First-principles data

Crystal	Symmetry	System	Method	Remark	Result
CoSi2 (cobalt disilicide)	Fm-3m, no. 225	CaF2 structure, [100] tensile test at a constant negative hydrostatic pressure of magnitude 2 GPa, other stresses relaxed, stress and strain zeroed at that pressure	r²SCAN	run without spin, though a magnetic state lies lower at the highest stress	bond length d of the most stretched Si–Si pair at a tensile strain of 0% 2.666 angstrom; bond length d of the most stretched Si–Si pair at a tensile strain of 1% 2.692 angstrom; bond length d of the most stretched Si–Si pair at a tensile strain of 2.5% 2.732 angstrom; bond length d of the most stretched Si–Si pair at a tensile strain of 5% 2.799 angstrom; bond length d of the most stretched Si–Si pair at a tensile strain of 7.5% 2.865 angstrom; bond length d of the most stretched Si–Si pair at a tensile strain of 10% 2.932 angstrom
Si	Fd-3m	ordered alloy with Al on 1 of 16 Si sites, neutral Si15Al cell of symmetry F-43m, in tension along [111], other stresses relaxed	r²SCAN	-	bond length d of the most stretched Si–Si pair at a tensile strain of 12.5% 2.625 angstrom; bond length d of the most stretched Si–Si pair at a tensile strain of 15% 2.704 angstrom; bond length d of the most stretched Si–Si pair at a tensile strain of 17.5% 2.802 angstrom; bond length d of the most stretched Si–Si pair at a tensile strain of 18.8% 2.858 angstrom; bond length d of the most stretched Si–Si pair at a tensile strain of 20% 2.927 angstrom; bond length d of the most stretched Si–Si pair at a tensile strain of 21.2% 2.967 angstrom